Calculations on the Te_S defect in BaMgS₂O₈ (R-3) (substitution level 1/8) with DFT-HSE06 yield a substitution energy of 4.27 eV.